Computed values

| formula | symmetry | case | theory | result |
|---|---|---|---|---|
| rutile TiO2(110) surface | P42/mnm, No. 136 | 6.5 Å thick film | GGA-PBEsol | mean NN distance 1.848 Å; film thickness measured between the outermost atomic centers 5.975 Å; minimum interatomic distance 1.772 Å |
| PbSnS2(010) surface | Amm2, No. 38 | 8.1 Å thick film | r2SCAN meta-GGA | mean NN distance 2.623 Å; film thickness measured between the outermost atomic centers 6.617 Å; minimum interatomic distance 2.488 Å |
| TiNbAl6(010) surface | C2/m, No. 12 | 3.8 Å thick film | GGA-PBE | mean NN distance 2.665 Å; film thickness measured between the outermost atomic centers 2.118 Å; minimum interatomic distance 2.617 Å |
| rutile-type SiO2(100) surface | - | 6.4 Å thick film | GGA-PBE | mean NN distance 1.739 Å; film thickness measured between the outermost atomic centers 6.023 Å; minimum interatomic distance 1.700 Å |
| ZrN | - | (10-10) surface slab, ca. 8 Å thick, outermost zirconium exchanged for niobium | GGA-PBE | mean NN distance 2.213 Å; vertical height h between the lowest and highest atoms 6.685 Å; first-neighbor distance from a substitutional site to the film's host atoms 2.153 Å |
| PtCoOSe(11-20) surface | R3m, No. 160 | 7.7 Å thick film | GGA-PBEsol | mean NN distance 2.008 Å; film thickness measured between the outermost atomic centers 6.724 Å; minimum interatomic distance 1.823 Å |
| L12 MnPt3(111) surface | Pm-3m, No. 221 | 20.1 Å thick film | GGA-PBEsol | mean NN distance 2.719 Å; film thickness measured between the outermost atomic centers 17.93 Å; minimum interatomic distance 2.683 Å |
| CrSi2-type NbGe2(0001) surface | - | 6.8 Å thick film | GGA-PBE | mean NN distance 2.689 Å; film thickness measured between the outermost atomic centers 4.805 Å; minimum interatomic distance 2.608 Å |
| TaNbN(11-20) surface | P3m1, No. 156 | 7.7 Å thick film | GGA-PBEsol | mean NN distance 2.084 Å; film thickness measured between the outermost atomic centers 6.180 Å; minimum interatomic distance 2.011 Å |
| In2GaSe2S | Cm, No. 8 | nanosheet, 2 monolayers | PBE+D3(BJ) | mean NN distance 2.526 Å; vertical height h between the lowest and highest atoms 13.62 Å; mean interlayer d-spacing 8.174 Å |
| TiNbRu4Al2(10-10) surface | R-3m, No. 166 | 5.0 Å thick film | GGA-PBE | mean NN distance 2.500 Å; film thickness measured between the outermost atomic centers 3.681 Å; minimum interatomic distance 2.387 Å |
| NaAlSi | - | (100) film, about 8 Å thick, with Sn for the outermost Al | GGA-PBEsol | mean NN distance 2.719 Å; vertical height h between the lowest and highest atoms 6.753 Å; first-neighbor distance from a substitutional site to the film's host atoms 2.653 Å |
| GaAlNAs(11-20) surface | P3m1, No. 156 | 5.4 Å thick film | GGA-PBE | mean NN distance 2.015 Å; film thickness measured between the outermost atomic centers 4.578 Å; minimum interatomic distance 1.815 Å |
| beta-Si3N4(0001) surface | P63/m, No. 176 | 4.4 Å thick film | GGA-PBEsol | mean NN distance 1.671 Å; film thickness measured between the outermost atomic centers 3.618 Å; minimum interatomic distance 1.614 Å |
| LiBeAs(100) surface | P4/nmm, No. 129 | 11.3 Å thick film | GGA-PBE | mean NN distance 2.383 Å; film thickness measured between the outermost atomic centers 9.504 Å; minimum interatomic distance 2.189 Å |
| WMo2(0001) surface | P-3m1, No. 164 | 8.2 Å thick film | r2SCAN meta-GGA | mean NN distance 2.583 Å; film thickness measured between the outermost atomic centers 6.797 Å; minimum interatomic distance 2.465 Å |
| orthorhombic SiP2 | Pbam, No. 55 | nanosheet, 1-layer | r²SCAN+D3(BJ) | mean NN distance 2.240 Å; vertical height h between the lowest and highest atoms 5.548 Å; unit-cell parameter a 3.432 Å; lattice parameter b 10.06 Å |
| 4H-Ag(0001) surface | - | 11.9 Å thick film | GGA-PBE | mean NN distance 2.922 Å; film thickness measured between the outermost atomic centers 9.649 Å; minimum interatomic distance 2.922 Å |
| Sn2SeTe(11-20) surface | R-3m, No. 166 | 6.5 Å thick film | GGA-PBEsol | mean NN distance 2.932 Å; film thickness measured between the outermost atomic centers 4.312 Å; minimum interatomic distance 2.868 Å |
| PbZrS2F2 | P4mm, No. 99 | nanosheet, 3 monolayers | PBE+D3(BJ) | mean NN distance 2.440 Å; vertical height h between the lowest and highest atoms 20.16 Å; mean interlayer d-spacing 7.641 Å |
| Pb2SSe(11-20) surface | R-3m, No. 166 | 8.6 Å thick film | GGA-PBE | mean NN distance 2.793 Å; film thickness measured between the outermost atomic centers 6.494 Å; minimum interatomic distance 2.754 Å |
| TiNbSi4(010) surface | Amm2, No. 38 | 7.1 Å thick film | GGA-PBE | mean NN distance 2.476 Å; film thickness measured between the outermost atomic centers 5.857 Å; minimum interatomic distance 2.362 Å |
| m-ZrO2(001) surface | - | 7.8 Å thick film | GGA-PBEsol | mean NN distance 1.994 Å; film thickness measured between the outermost atomic centers 7.193 Å; minimum interatomic distance 1.968 Å |
| Ni2AuSn(001) surface | Cmcm, No. 63 | 4.3 Å thick film | GGA-PBEsol | mean NN distance 2.564 Å; film thickness measured between the outermost atomic centers 2.841 Å; minimum interatomic distance 2.550 Å |